Calculated properties

Q: What does PBEsol on rescaled r2SCAN geometries give for one chlorine atom captured by a single vacancy in tantalum (space group Im-3m, #229) (remark: not checked against measurements)?
A: The common logarithm of the vacancy content per matrix atom that puts half of the Cl in Cl–vacancy complexes at 100 °C is -46.1, the common logarithm of the vacancy content per matrix atom that puts half of the Cl in Cl–vacancy complexes at 400 °C is -25.9 and the common logarithm of the vacancy content per matrix atom that puts half of the Cl in Cl–vacancy complexes at 800 °C is -16.6.